gaseous Ta(NtBu)(NEtMe), name: (tert-butylimido)(ethylmethylamido)tantalum by binary-encounter-Bethe (BEB) theory on Hartree-Fock orbitals with an ωB97M-V threshold (remark: not checked against measurements; Hartree-Fock's electronic state may differ from DFT's) => total electron impact ionisation cross-section at 8 eV 0.565 Å², total electron impact ionisation cross-section at 10 eV 1.38 Å², total electron impact ionisation cross-section at 12 eV 2.68 Å², total electron impact ionisation cross-section at 15 eV 5.18 Å², total electron impact ionisation cross-section at 20 eV 11.0 Å², total electron impact ionisation cross-section at 30 eV 19.6 Å²
gaseous Ru(CO)2(PMe3), name: dicarbonyl(trimethylphosphine)ruthenium by binary-encounter-Bethe (BEB) theory on Hartree-Fock orbitals with an ωB97M-V threshold (remark: not checked against measurements; Hartree-Fock's electronic state may differ from DFT's) => total electron impact ionisation cross-section at 8 eV 0.446 Å², total electron impact ionisation cross-section at 10 eV 1.27 Å², total electron impact ionisation cross-section at 12 eV 2.49 Å², total electron impact ionisation cross-section at 15 eV 4.45 Å², total electron impact ionisation cross-section at 20 eV 8.94 Å², total electron impact ionisation cross-section at 30 eV 16.1 Å²